InY4S3 in I4/mmm, no. 139 | HSE06 | computed bandgap: 0.00 eV
CaAsP2 in P-1, no. 2 | LDA (remark: doubtful: it includes the strain energy of another functional's geometry) | enthalpy of formation: -0.60 eV/atom
Pt2Ge3Se5 in R-3m, no. 166 | optB88-vdW (remark: doubtful) | DOS within ~0.2 eV of EF: 0.455 states/eV per atom
InCa8N4 in R-3m, no. 166 | PET-OMat-S (machine-learned potential) (remark: without LO-TO splitting) | highest Γ-point phonon frequency: 458 1/cm
Ga2Ir2ScSr in P-3m1, no. 164 | r2SCAN | elastic tensor component C33: 112.8 GPa | elastic tensor component C44: 37.51 GPa | VRH Poisson's ratio: 0.289 | longitudinal wave velocity of the polycrystalline aggregate: 4.019 km/s | polycrystalline transverse sound velocity: 2.188 km/s | Debye temperature derived from elastic moduli: 266.3 K
SbS3 in P-1, no. 2, same cell size and shape as VS3 | r²SCAN+D3(BJ) | DOS within ~0.4 eV of EF: 0.280 states/eV per atom
C10H8Br2Cl2N2Pd in P-1, no. 2, under 2 GPa | vdW-DF-C09 (remark: doubtful) | mh* (harmonic average over directions): 3.079 mₑ
Al3RuHf2 in P63/mmc, no. 194, uniaxially strained by +2.4% along [11-20] | PET-OMat-S (machine-learned potential) | volume: 17.0 Å³ per atom